SevenNet-0 (machine-learned potential) predicts that tantalum pentoxide(010) [Pmmn, No. 59] (t_film = 19.7 Å) has an E_surf of 0.6 J m-2.
DFT-LDA predicts that VNb2TaP4 [Cm, No. 8] (remark: doubtful: it includes the strain energy of another functional's geometry) has a heat of formation of -1.0 eV/atom.
DFT (PBE) gives the point defect O_N (site 3 of 8) in ZrSi2N4 [Pm, No. 6] (6.25% O substitution) a cell length a of 7.773 Å, a unit-cell edge length b of 3.062 Å, a lattice constant c of 7.845 Å, an average distance from the dopant site to its nearest neighbor of 1.651 Å and a volume change per atom of -1.750 %.
rev-vdW-DF2 predicts that a 2D slab of Bi2SeTe2 [R3m, No. 160] (1 monolayer) (remark: doubtful) has an electron affinity χ of 5.0 eV.
WC gives AlBN2(11-20) [P3m1, No. 156] (t_film = 8.6 Å) (remark: doubtful: it includes the strain energy of another functional's geometry) an E_surf of 1.0 J m-2.
DFT (PBE) predicts that a neutral Si vacancy in diamond cubic Si [Fd-3m] (32-atom cell) (remark: doubtful: the moment doesn't fit the electron count, so bands are partly filled on this k-mesh) has a total spin magnetic moment of the cell of 0.650 μB and a largest atomic spin magnetic moment of 0.038 μB.
DFT (PBEsol) predicts that the (110) surface of YScInN3 [I4mm] (9.4 Å film) has an electron affinity χ of 2.9 eV.
DFT (PBE) gives ZnBeSe2(110) [I-42d, No. 122] (t_film = 5.8 Å) an E_vac − E_VBM of 6.0 eV.
DFT (PBEsol) gives rocksalt indium nitride(001) (t_film = 7.0 Å) an average DOS within approximately ±0.2 eV of the Fermi level of 0.175 states/eV per atom.
In experiments on bulk LiInSe2 (Pna21), the band gap is 2.83 eV (298 K). HSE06@PBE predicts that β-NaFeO2-type lithium indium diselenide(010) (t_film = 4.2 Å) has a calculated Eg of 3.2 eV.
DFT (PBE) predicts that PbSi2 [P3m1, No. 156] has a cell length a of 4.228 Å, a lattice constant c of 10.44 Å, a calculated density of 5.410 g/cm3, a mean nearest-neighbour distance of 2.529 Å and a minimum distance between any two atoms of 2.360 Å.
r2SCAN meta-GGA predicts that Cd3Se2Te [P63mc] has an atomic volume of 31 Å^3/atom.